First-principles data

Ni₅InTe (P4/mmm), V_Te×, periodic cell with 28 atoms; DFT (r2SCAN); average outward displacement of the defect's nearest neighbors -0.110 Å; max. displacement of host atoms 0.110 Å
Pt₃Ni₅ (C2/m), Au_Ni (next to 9 Ni and 3 Pt), on 1 of 15 sublattice sites; DFT (LDA); electronic DOS in a window of about ±0.4 eV centered on the Fermi energy 1.568 states/eV per atom; spin polarisation near the Fermi level -48.91 %; M_tot per cell 11.78 Bohr magnetons; largest local magnetic moment (spin contribution) 0.743 Bohr magnetons
GeSiO₄ (I4̄), In_Si, doped with 12.5% indium; DFT (r2SCAN); M_tot per cell 1 Bohr magnetons; largest local magnetic moment (spin contribution) 0.168 Bohr magnetons
Al8C3N4 (R-3m); r2SCAN+rVV10; electronic DOS in a window of about ±0.4 eV centered on the Fermi energy 0.087 states/eV per atom
Sc₃PdNi₂ (P4/mmm), Fe_Ni, on 1 of 8 sublattice sites; DFT (LDA) (remark: doubtful: it includes the strain energy of another functional's geometry); substitutional energy 0.5 eV
CoSn₄(010) surface (Ccce), 17.2 Å slab; hybrid DFT (HSE06) (remark: doubtful); electronic DOS in a window of about ±0.2 eV centered on the Fermi energy 0.288 states/eV per atom
La2Pt2GaGe5 (Amm2); DFT (r2SCAN); D_calc 9.034 g cm⁻³; average nearest-neighbor distance 2.639 Å; lattice constant a 6.375 Å; b-axis lattice constant 6.372 Å; length of lattice vector c 9.963 Å; average distance from Ga to its 4 nearest neighbors 2.617 Å
NiCO₅ (P1); rVV10 (remark: doubtful: the run may have ended in a false, metastable or unconverged electronic or spin state); electron band mass 2.48 m_e
LaIrAl(010) surface (Pnma), 8.5 Å slab; optB88-vdW (remark: doubtful: it includes the strain energy of another functional's geometry); surface formation energy 1.3 J/m²
Sc5Ga2Si (Fmmm), Mg substituting for Sc (11-fold site), 1 in 20; DFT (r2SCAN); lattice constant a 10.13 Å; b-axis lattice constant 10.19 Å; length of lattice vector c 12.54 Å; mean dopant-site bond length (CN = 11) 3.109 Å; change in cell volume per atom -0.192 %
rock-salt AgBr (Fm3̄m), Cuᵢ×, 32-atom supercell, Br-rich conditions; DFT-PBEsol (remark: doubtful); formation energy E_f 1.6 eV
Nb6SnS8 (P-3); TM; electronic DOS in a window of about ±0.4 eV centered on the Fermi energy 0.321 states/eV per atom
MnRuCoSn(110) surface (F4̄3m), 6.4 Å slab; N12; workfunction 4.1 eV
LaRh₂B₂N (I4/mmm); DFT-PBEsol; electronic DOS in a window of about ±0.2 eV centered on the Fermi energy 0.176 states/eV per atom; arithmetic mean of the Voigt and Reuss shear moduli 88.95 GPa; Young's modulus E in the Hill approximation 234.8 GPa; elastic constant C11 311.8 GPa; elastic constant C12 170.2 GPa; elastic constant C13 160.2 GPa
LiLuS₂(001) surface (I4₁/amd), 8.1 Å slab; hybrid DFT (HSE06); calculated lowest direct bandgap 3.189 eV
Sc₆Si₂C (Fm3̄m), Zr_Sc, on 1 of 24 sublattice sites; hybrid DFT (HSE06); electronic DOS in a window of about ±0.4 eV centered on the Fermi energy 0.698 states/eV per atom
SnGeBi4Te8, sheet; DFT (r2SCAN); electron affinity 4.2 eV
ZrNbN (P4/nmm), (110) surface, 9.3 Å film; r2SCAN+rVV10; calculated band-gap energy 0.0 eV
Mg₂ZnSSe₂ (Cmc2₁), Cd_Zn, on 1 of 8 sublattice sites; r2SCAN+rVV10; calculated maximum gap around the Fermi energy 3.055 eV; calculated highest occupied to lowest unoccupied eigenvalue gap 3.055 eV
HfZrGe₂ (Pmc2₁); DFT-PBEsol; electronic DOS in a window of about ±0.2 eV centered on the Fermi energy 0.208 states/eV per atom; arithmetic mean of the Voigt and Reuss shear moduli 77.22 GPa; Young's modulus E in the Hill approximation 195.3 GPa; Poisson's ratio (Voigt–Reuss–Hill average) 0.265; longitudinal sound speed in the polycrystalline material 5.031 km s⁻¹; vt (polycrystal) 2.846 km s⁻¹
SrNiAgGe(100) surface (P4/nmm), 4.0 Å slab; DFT-PBEsol; average nearest-neighbor distance 2.532 Å; film thickness t from the outermost nuclear positions 3.017 Å; shortest interatomic distance 2.242 Å
Ag₅In (R3m), Mg_In, on 1 of 4 sublattice sites; PET-MAD-S 1.6 (machine-learned potential); substitutional energy -0.8 eV
TaW₄Ge₂Si₈ (I4/mmm); r2SCAN+rVV10+SOC; electronic DOS in a window of about ±0.4 eV centered on the Fermi energy 0.170 states/eV per atom
CrCo₂(001) surface (Cmcm), 9.8 Å slab; PBEsol+DMFT; maximum PM-phase persistent d-shell moment 2.256 Bohr magnetons; largest instantaneous d-shell moment m_inst 3.019 Bohr magnetons; quasiparticle mass enhancement 2.175
InSbO₃ (R3m); hybrid DFT (HSE06); calculated lowest direct bandgap 4.922 eV
bixbyite Y₂O₃, Ru_Y (site 1 of 2), on 1 of 16 sublattice sites; optB88-vdW; M_tot per cell 1 Bohr magnetons; largest local magnetic moment (spin contribution) 0.800 Bohr magnetons
Ta₃B₂(101) surface (P4/mbm), 8.7 Å slab; DFT (r2SCAN); electronic DOS in a window of about ±0.2 eV centered on the Fermi energy 0.454 states/eV per atom
Ba₂AuTe₂F₂ (P4̄m2), V_Ba×, periodic cell with 28 atoms; HSE12; electronic DOS in a window of about ±0.4 eV centered on the Fermi energy 0.374 states/eV per atom
Nb4NiAs (P4/mcc); MACE-MPA-0 (machine-learned potential); elastic constant C44 78.40 GPa; Poisson's ratio (Voigt–Reuss–Hill average) 0.347; longitudinal sound speed in the polycrystalline material 5.762 km s⁻¹; vt (polycrystal) 2.791 km s⁻¹; θD^el 366.9 K
IrCo(101̄1) surface (R3̄m), 6.8 Å slab; DFT (r2SCAN) (remark: doubtful: this method may have relaxed the cell to another structure than the given one); net magnetization 1.1 μ_B/atom
Rh4InSn6 (I-42m), (001) surface, 14.5 Å film; MS1 (remark: doubtful: it includes the strain energy of another functional's geometry); surface formation energy 1.1 J/m²
Ag4Cl2IBr (I-4); DFT-PBEsol; calculated band-gap energy 1.0 eV